r²SCAN predicts that CaO2Sc (Fd-3m, no. 227) has a density of 4.01 g/cm³, an energy above competing phases of 91 meV/atom, a cohesive energy of 6.09 eV/atom and a states at Fermi level of 0.32 per eV per atom.
r2SCAN+U gives Cu3Ga2VO6 (P63/mcm) a density of 5.93 g/cm³ and an energy above competing phases of 19 meV/atom.
r2SCAN+U gives Ge3Mn2O8 (C2/m, no. 12) a density of 5.43 g/cm³ and an energy above competing phases of 4 meV/atom.
r²SCAN predicts that B3CuNb3 (Cmcm, no. 63) has a density of 7.80 g/cm³, an energy above competing phases of 101 meV/atom, a cohesive energy of 6.59 eV/atom and a states at Fermi level of 0.26 per eV per atom.
r²SCAN predicts that Ni3Sn (P63/mmc) has a density of 9.77 g/cm³, an energy above competing phases of 8 meV/atom, a cohesive energy of 4.43 eV/atom and a states at Fermi level of 0.51 per eV per atom.
r²SCAN gives In2Zr (I4_1/amd, no. 141) a density of 8.02 g/cm³, an energy above competing phases of -13 meV/atom, a cohesive energy of 3.90 eV/atom and a states at Fermi level of 0.32 per eV per atom.
r²SCAN gives Ac8Sn4O3 (Pmm2) a density of 8.16 g/cm³, an energy above competing phases of 25 meV/atom, a cohesive energy of 5.04 eV/atom and a states at Fermi level of 0.31 per eV per atom.
r²SCAN gives AsLiMgS4 (I-4, no. 82) a density of 2.33 g/cm³, an energy above competing phases of 48 meV/atom and a cohesive energy of 3.40 eV/atom.
GGA-PBEsol predicts that Ca3Cd (P4_2/n, no. 86) has a density of 2.83 g/cm³, an energy above competing phases of 3 meV/atom and a states at Fermi level of 1.08 per eV per atom.
r²SCAN gives dititanium carbide (P4_2/mnm, no. 136) a density of 4.54 g/cm³, an energy above competing phases of 20 meV/atom, a cohesive energy of 6.39 eV/atom and a states at Fermi level of 0.62 per eV per atom.
r²SCAN gives Al2Si (P6_3/mmc, no. 194) a density of 2.91 g/cm³, an energy above competing phases of 238 meV/atom, a cohesive energy of 3.71 eV/atom and a states at Fermi level of 0.36 per eV per atom.
r2SCAN+rVV10 gives Cs3SbF6 (R3) a density of 4.63 g/cm³, an energy above competing phases of 55 meV/atom and a cohesive energy of 3.86 eV/atom.
r²SCAN gives AgO2Tl (I4/mmm, no. 139) a density of 8.01 g/cm³, an energy above competing phases of 169 meV/atom, a cohesive energy of 3.04 eV/atom and a states at Fermi level of 0.29 per eV per atom.
r²SCAN predicts that OsPtRe8 (P-3m1, no. 164) has a density of 21.31 g/cm³, an energy above competing phases of 16 meV/atom, a cohesive energy of 7.53 eV/atom and a states at Fermi level of 0.61 per eV per atom.
r2SCAN+rVV10 predicts that AlCFO3 (P-6, no. 174) has a density of 2.41 g/cm³, an energy above competing phases of 60 meV/atom and a cohesive energy of 5.94 eV/atom.
r2SCAN+rVV10 gives Cd8Te7Se (F-43m) a density of 5.75 g/cm³, an energy above competing phases of 7 meV/atom and a cohesive energy of 2.46 eV/atom.
r2SCAN+U predicts that GeNi5O8 (R-3m, no. 166) has a density of 5.86 g/cm³, an energy above competing phases of 83 meV/atom and a states at Fermi level of 0.24 per eV per atom.
r2SCAN+rVV10 gives trifluorophosphine (P2_13, no. 198) a density of 2.11 g/cm³, an energy above competing phases of 46 meV/atom and a cohesive energy of 4.03 eV/atom.
r²SCAN gives LiScSi (Pnma, no. 62) a density of 2.62 g/cm³, an energy above competing phases of 11 meV/atom, a cohesive energy of 4.02 eV/atom and a states at Fermi level of 0.15 per eV per atom.
r²SCAN gives La3CI6 (P-1) a density of 4.17 g/cm³, an energy above competing phases of 32 meV/atom and a cohesive energy of 4.25 eV/atom.
r²SCAN predicts that Be2B2O5 (Pbcn) has a density of 3.10 g/cm³, an energy above competing phases of 72 meV/atom and a cohesive energy of 6.49 eV/atom.
r2SCAN+rVV10 gives gamma-P3N5 (Imm2) a density of 3.57 g/cm³ and a cohesive energy of 4.58 eV/atom. In the lab, it shows a density of 3.65 g/cm³ (γ).
r²SCAN predicts that Os2ScTa (Fm-3m, no. 225) has a density of 15.68 g/cm³, an energy above competing phases of -92 meV/atom, a cohesive energy of 7.66 eV/atom and a states at Fermi level of 0.09 per eV per atom.
r2SCAN+rVV10 gives Bi5Tl7 (Cm, no. 8) a density of 10.96 g/cm³, an energy above competing phases of 45 meV/atom, a cohesive energy of 2.39 eV/atom and a states at Fermi level of 0.41 per eV per atom.
GGA-PBEsol predicts that Ti2CoRu2IrAl2 (R3m) has a density of 9.42 g/cm³, an energy above competing phases of 7 meV/atom and a states at Fermi level of 0.02 per eV per atom.
r²SCAN gives AuLiZn2 (Fm-3m, no. 225) a density of 9.56 g/cm³, an energy above competing phases of -34 meV/atom, a cohesive energy of 2.37 eV/atom and a states at Fermi level of 0.24 per eV per atom.
r2SCAN+U gives OSeTi (P2_13, no. 198) a density of 5.50 g/cm³ and an energy above competing phases of 186 meV/atom.
r2SCAN+U predicts that Ni4O17Pr8 (C2, no. 5) has a density of 7.30 g/cm³ and an energy above competing phases of 29 meV/atom.
r²SCAN gives CGaNSi (P3m1, no. 156) (without spin polarization) a density of 4.75 g/cm³ and a cohesive energy of 5.44 eV/atom.
r²SCAN gives delafossite CuAlO2 (R-3m) a density of 5.14 g/cm³, an energy above competing phases of -27 meV/atom and a cohesive energy of 5.58 eV/atom. In experiments on it, the density is 5.104 g/cm³ (rhombohedral, X-ray).
r²SCAN gives B2V3 (P4/mbm, no. 127) a density of 5.93 g/cm³, an energy above competing phases of -61 meV/atom, a cohesive energy of 6.08 eV/atom and a states at Fermi level of 0.31 per eV per atom. In the lab, it shows a density of 5.787 g/cm³ (X-ray density).
r2SCAN+rVV10 predicts that ZnSb2 (P21/c) has a density of 5.61 g/cm³, an energy above competing phases of -19 meV/atom and a cohesive energy of 2.48 eV/atom.